First-principles data

Within r2SCANh, HgCdSTe (space group P3m1, No. 156) is found to have a calculated band gap of 0.48 eV.